## RuAsP in Pmn21
r²SCAN results
n(P 3p) per atom summed over filled states: 3.3
P 3p-band center vs. VBM (occupied states): -3.62 eV